{"formula": "Si–O bond cleavage in the low-k organosilicate cluster model Si(CH3)2(OH)–OSiH3 by OH⁻ with N(CH3)4⁺ in aqueous solution", "case": "explicit solvation by 3 extra waters, 1 molar etchant in preassociated form, associative channel", "xc": "ωB97M-V/C-PCM//B3LYP-D4", "remark": "this method missed its lab check", "Gibbs energy of the reactant complex relative to the separated reactants (25 °C) [kJ/mol]": -13.2, "Gibbs energy of the first transition state relative to the separated reactants (Si-O forms, 25 °C) [kJ/mol]": 45.1, "Gibbs energy of the intermediate relative to the separated reactants (adduct, 25 °C) [kJ/mol]": 36.8, "Gibbs energy of the second transition state relative to the separated reactants (Si-O breaks, 25 °C) [kJ/mol]": 43.7, "Gibbs energy of the product complex relative to the separated reactants (25 °C) [kJ/mol]": -23.0}
{"formula": "amorphous In-Ga-O with In:Ga = 2:1", "case": "O atom (bonded to 1 In and 2 Ga; 3.05 Å from the defect) at interstitial H (charge -1; as a hydroxyl; nearest metals Ga at 2.5 Å, In at 2.7 Å, In at 2.8 Å, In at 3.0 Å and In at 3.1 Å)", "xc": "LAK on r²SCAN geometries", "remark": "such values missed their lab check; a learned potential made the glass; it may ionize in a larger cell; metals trap two of the electrons, and in HSE06 such forms are almost never as stable as charge +1; includes a lasting rearrangement of the glass", "quadrupole coupling C_Q of ¹⁷O [MHz]": 5.49}
{"formula": "diamond cubic Si", "case": "substitutional zinc dopant paired with a substitutional bismuth dopant, charge 0, spin 1/2, about Cs symmetry, nucleus: Si with 4 Si at 2.35 to 2.36 Å, 3.76 Å from the atom with the most spin", "xc": "DD-PBE0 on HSE06 geometries", "remark": "probably depends on the cell's size; the isotropic part lacks core polarization", "isotropic ²⁹Si hyperfine coupling a [MHz]": -9.23, "axial ²⁹Si hyperfine coupling b (A∥ = a + 2b) [MHz]": -4.30}
{"formula": "a C vacancy near the interface of SiO2 on 4H-SiC(11-20)", "case": "5.3 Å into the 4H-SiC from interface 1, at a site bonded to 4 Si", "xc": "hybrid DFT (HSE06)", "remark": "one site in one model; this method missed its lab check", "transition level above valence band of amorphous SiO2 (+1/0) [eV]": 3.98, "transition level below conduction band of amorphous SiO2 (+1/0) [eV]": 3.49, "transition level above valence band of 4H-SiC (0/-2) [eV]": 2.80, "transition level below conduction band of 4H-SiC (0/-2) [eV]": 0.34, "transition level above valence band of amorphous SiO2 (0/-2) [eV]": 5.19, "transition level below conduction band of amorphous SiO2 (0/-2) [eV]": 2.29}
{"formula": "the reaction Co(Cp)* + O* → Co(cyclo[CCHCHCHCH])* + OH* on Co(0001)", "xc": "harmonic transition-state theory on RPBE//rev-vdW-DF2", "remark": "an adsorbate's ring lies on the surface, and has nearly left its metal", "log10 of the backward rate constant in s⁻¹ (300 °C, per site at unit coverages)": 8.9}
{"formula": "β-Si3N4(0001) slab carrying 6.0 OH and 6.0 NH per square nanometer", "case": "one impact of a neutral 50 eV Ar atom, incident along the normal, on a line that passes 1.51 Å from H 1.1 Å above the top and 0.44 Å from H 0.5 Å above the top, slab at 0 K", "xc": "PBEsol on r²SCAN geometries", "remark": "not checked against measurements; a longer run might end differently; one trajectory, not a mean", "lasting energy change (of the relaxed slab and whatever left it, at rest, over the untouched slab and the free projectile) [eV]": 4.50}
{"formula": "amorphous In-Ga-O with In:Ga = 1:1", "case": "Ga atom (bonded to 5 O; 2.59 Å from the defect) at interstitial H (charge -1; as a hydroxyl; nearest metals Ga at 2.4 Å, Ga at 2.6 Å, Ga at 2.6 Å, In at 2.7 Å and In at 3.4 Å)", "xc": "DFT (r2SCAN)", "remark": "such values missed their lab check; a learned potential made the glass; metals trap two of the electrons, and in HSE06 such forms are almost never as stable as charge +1", "quadrupole coupling C_Q of ⁷¹Ga [MHz]": 14.4, "field-gradient asymmetry η": 0.64}
{"formula": "amorphous Ga2O3 (a-Ga2O3)", "case": "O atom (neighbours Ga at 1.85 Å (which has 4 O), Ga at 1.87 Å (4 O), Ga at 1.93 Å (4 O)), defect-free, melt-quenched sample 6", "xc": "r²SCAN ΔSCF", "remark": "not checked against measurements; a learned potential made the glass", "core-level O 1s binding-energy shift (relative to its element's mean in the defect-free film) [eV]": 0.41}
{"formula": "decomposition of adsorbed Mo(NH)I to adsorbed MoI and NH over the Mo/N-terminated (001) surface of β-Mo2N", "xc": "rev-vdW-DF2", "remark": "this method missed its lab check; the program warned about an electronic state; a lower path, on which other bonds change too, may exist", "activation barrier from the adsorbed reactant [eV]": 1.25}
{"formula": "monoclinic ZrO2", "sg": "P21/c", "case": "hydrogen interstitial paired with yttrium substituting for zirconium, lowest-energy configuration for each charge state", "xc": "hybrid DFT (HSE06)", "remark": "the pair may not be bound; not checked against measurements", "lowest principal value of the elastic dipole (positive if it expands the crystal) (charge -2, Fermi level at the valence band top) [eV]": 8.4, "middle principal value of the elastic dipole (positive if it expands the crystal) (charge -2, Fermi level at the valence band top) [eV]": 10.3, "highest principal value of the elastic dipole (positive if it expands the crystal) (charge -2, Fermi level at the valence band top) [eV]": 20.1}
{"formula": "transition state of the gas-phase ligand exchange Ru(acac)2(CO)2 + AlH3 → RuH(acac)(CO)2 + AlH2(acac)", "case": "singlet path, step 1 of 2; acac: acetylacetonate", "xc": "ωB97X-V", "Ru-O distance (bond that the reaction breaks) [Å]": 2.12, "Ru-O Mayer bond order (bond that the reaction breaks)": 0.45, "Al-H distance (bond that the reaction breaks) [Å]": 1.64, "Al-H Mayer bond order (bond that the reaction breaks)": 0.73, "Ru-H distance (bond that the reaction forms) [Å]": 2.47, "Ru-H Mayer bond order (bond that the reaction forms)": 0.17}
{"formula": "diffusion of the Si vacancy along the coincidence interface of tetragonal MoSi2(110) with bcc Ta(110)", "case": "matched at 3:7 surface cells, rotated by 24.7°, Ta strained by 1.4% and -3.1%", "xc": "DFT (PBEsol)", "remark": "the same calculation in r2SCAN missed its lab check; an idealized interface", "migration barrier in the easiest direction minus the bulk's, plus the segregation energy [eV]": 0.07}
{"formula": "gaseous WCl5(OtBu)", "case": "name: (tert-butoxo)pentachlorotungsten", "xc": "PBE0-D3(BJ)//ωB97X-D3(BJ)", "remark": "not checked against measurements", "vertical ionization energy [eV]": 10.08, "vertical electron affinity [eV]": 3.32, "adiabatic electron affinity [eV]": 3.55, "anion vertical detachment energy [eV]": 3.72}
{"formula": "diamond (Fd-3m) with Sb on 1.56% of the C sites (2.8×10²¹ cm⁻³)", "case": "periodic array of neutral dopants, at the undoped r2SCAN lattice, no spin-orbit coupling", "xc": "LAK on r²SCAN geometries", "remark": "not checked against measurements", "Fermi level above the conduction band edge (undoped host with as many electrons in rigid bands) [eV]": 0.411, "density of states at the Fermi level (undoped host with as many electrons in rigid bands) [per eV per cm³]": 1.1e+22}
{"formula": "CuAu", "sg": "P4/mmm", "case": "decohesion between adjacent (100) planes, L1_0 structure, cleaved at an interlayer spacing of 2.01 Å, mixed Cu-Au termination on both surfaces", "xc": "DFT (r2SCAN)", "traction (at a rigid opening of 1.05 Å) [GPa]": 13.2, "traction (at a rigid opening of 1.4 Å) [GPa]": 9.01, "traction (at a rigid opening of 1.9 Å) [GPa]": 4.94, "traction (at a rigid opening of 2.6 Å) [GPa]": 1.97, "traction (at a rigid opening of 3.6 Å) [GPa]": 0.48}
{"formula": "rhombohedral YOF", "sg": "R-3m", "case": "interstitial Au, with the pure elements as reservoirs", "xc": "rev-vdW-DF2 with HSE06 band edges", "remark": "a lower state may be missing; not checked against measurements", "formation energy with Fermi level in mid gap [eV]": 5.50, "most stable charge with Fermi level in mid gap [e]": 1}